- Ca5Fe6O14 (1 1 0) surface (Cm): r²SCAN (remark: may be polar) surface energy per unit area 1.04 J/m²
- Sr2FeRuO6 (C2/m), (11-1) surface: r²SCAN surface energy per unit area 1.28 J/m²
- V4MnFe3 (1 0 2) surface (P4/mmm): r²SCAN surface energy per unit area 2.74 J/m²
- Al4TiO8 (10-11) surface (R-3m): r²SCAN (remark: may be polar) surface energy per unit area 2.04 J/m²
- Zr4CoPd4Pb4 (P-42m), (001) surface: r²SCAN surface energy per unit area 1.36 J/m²
- La2CuNiO5 (C2/c), (011) surface: r2SCAN+U surface energy per unit area 0.97 J/m²
- manganese sulfide (1 1 0) surface (Ibam): r²SCAN surface energy per unit area 0.51 J/m²
- boron sulfide (1 1 -1) surface (Cm): r²SCAN (remark: may be polar) surface energy per unit area 0.30 J/m²
- Bi2Sn3Te3 (3 1 0) surface (Pm-3m): r2SCAN+rVV10 surface energy per unit area 0.45 J/m²
- ScPtZn2 (0 2 1) surface (Pmmn): r²SCAN surface energy per unit area 1.30 J/m²
- scandium aluminate perovskite (0 0 1) surface: r²SCAN surface energy per unit area 0.83 J/m²
- ThHf2Fe9 (0001) surface (R-3m): r²SCAN surface energy per unit area 2.06 J/m²
- Co3NiAlSi3 (2 3 1) surface (P1), nonmagnetic calculation: r²SCAN surface energy per unit area 2.30 J/m²
- Fe9Si (1 0 3) surface (P4/mmm): r²SCAN surface energy per unit area 2.36 J/m²
- ordered Hf0.125Ti0.875 (3 2 1) surface (Im-3m): r²SCAN (remark: perhaps lowered by a distortion) surface energy per unit area 1.92 J/m²
- VSCl (0 0 1) surface (P21/m): r2SCAN+rVV10 surface energy per unit area 0.14 J/m²
- LiSbSe2 (0 0 1) surface (Cm): r²SCAN (remark: may be polar) surface energy per unit area 0.16 J/m²
- BaCl2 (P42/mnm), (101) surface: r2SCAN+rVV10 (remark: perhaps lowered by a distortion) surface energy per unit area 0.30 J/m²
- ScOs2BC2 (P63/mmc), (10-11) surface: r²SCAN surface energy per unit area 2.18 J/m²
- Ca3TbAlTi3O12 (1 0 -1) surface (Pc): r²SCAN surface energy per unit area 1.44 J/m²
- aluminum orthoborate (2 0 -1) surface (C2/c): r²SCAN surface energy per unit area 1.24 J/m²
- ZrNb2MnFe4 (R3m), (11-23) surface: r²SCAN surface energy per unit area 2.52 J/m²
- chalcopyrite BeSnP2 (1 0 0) surface: r²SCAN surface energy per unit area 0.99 J/m²
- Ru3GaGe2 (1 1 0) surface (P4/mmm): r²SCAN surface energy per unit area 1.63 J/m²
- LiInAlSi2N5 (2 0 -1) surface (P21): r²SCAN surface energy per unit area 1.98 J/m²
- In2Ti2O7 (C2/m), (010) surface: r²SCAN surface energy per unit area 1.17 J/m²
- Ti3Co3GaGe2 (P-62m), (11-20) surface: r²SCAN surface energy per unit area 2.36 J/m²
- Ag2VCO2F6 (1 -1 1) surface (P-1): r²SCAN surface energy per unit area 0.13 J/m²
- Y4N2SeS2 (C2/m), (31-2) surface: r²SCAN surface energy per unit area 0.72 J/m²
- Sc3HfIrPt3BiSb3 (13-41) surface (R3m): r²SCAN (remark: may be polar) surface energy per unit area 1.55 J/m²
- vanadium pentoxide (2 0 -3) surface (C2/m): r2SCAN+rVV10 (remark: perhaps lowered by a distortion) surface energy per unit area 0.16 J/m²
- Bi2Mg8Te5 (C2), (102) surface: r2SCAN+rVV10 surface energy per unit area 0.53 J/m²